Simulation summary

GeTe (#160), polar rhombohedral structure, in compression along [0001], other stresses relaxed by PBEsol (remark: past the first instability in r2SCAN) → compressive true stress σ_true at 8% compressive strain 3.77 GPa, compressive true stress σ_true at 10% compressive strain 4.55 GPa, compressive true stress σ_true at 11% compressive strain 4.80 GPa, compressive true stress σ_true at 12% compressive strain 4.86 GPa
WC (#187), WC-type, uniaxial compression along [10-10], other stress components relaxed by RPBE → compressive true stress σ_true at 0.8% compressive strain 4.78 GPa, compressive true stress σ_true at 2% compressive strain 12.3 GPa, compressive true stress σ_true at 4% compressive strain 25.4 GPa, compressive true stress σ_true at 6% compressive strain 39.7 GPa, compressive true stress σ_true at 8% compressive strain 55.0 GPa, compressive true stress σ_true at 10% compressive strain 70.7 GPa